First-principles data

hexagonal MoVTe4 [P-6m2, hexagonal] by r²SCAN+rVV10 -> total magnetic moment per atom 0.17 μB per atom
cubic Ba2RuZnO6 [Fm-3m, cubic], ε_[111] = +1%, uniaxial by DFT-r2SCAN (remark: not the ground state) -> total magnetic moment per atom 0.20 μB per atom
tetragonal VNi2Zn [P4/mmm, tetragonal], using the VRu2Zn cell parameters by SCAN -> total magnetic moment per atom 0.66 μB per atom
tetragonal Sc4IrAu [P4/mmm, tetragonal], using the Ti4IrAu cell parameters by PBEsol+SOC (remark: doubtful: a missing or small moment may come from starting with too little spin, or none) -> total magnetic moment per atom 0.00 μB per atom
cubic InNbCu4 [F-43m, cubic] by SCAN -> total magnetic moment per atom 0.32 μB per atom
monoclinic PbMnBr2I2 [C2/m, monoclinic] by r²SCAN+rVV10 -> total magnetic moment per atom 0.83 μB per atom
FeCu4S4 [I-42m], +3% uniaxial strain along [001], other dimensions held by HISS -> total magnetic moment per atom 0.44 μB per atom
monoclinic Fe2Pt3Ni [C2/m, monoclinic] by DFT-PBEsol -> total magnetic moment per atom 1.28 μB per atom
rhombohedral CuMn2SnO6 [R3, rhombohedral] by DFT (LDA) -> total magnetic moment per atom 0.70 μB per atom
Fr2MnI2Cl4 [I4/mmm] by DFT-r2SCAN -> total magnetic moment per atom 0.33 μB per atom
tetragonal Sc3TiAu4 [P4/mmm, tetragonal] by DFT-HSE06 -> total magnetic moment per atom 0.20 μB per atom
rhombohedral MgCrBr6 [R-3, rhombohedral] by DFT-r2SCAN -> total magnetic moment per atom 0.25 μB per atom
1T-VSe2 by MN15-L -> total magnetic moment per atom 0.35 μB per atom
tetragonal FeGa2Te4 [P-42m, tetragonal], ε_[001] = -2.4%, uniaxial by TM (remark: not the ground state) -> total magnetic moment per atom 0.57 μB per atom
rhombohedral InNiF6 [R-3, rhombohedral] by DFT-r2SCAN -> total magnetic moment per atom 0.38 μB per atom
Fe3Ga [Immm], +2% uniaxial strain along [010] by DFT-PBEsol -> total magnetic moment per atom 1.65 μB per atom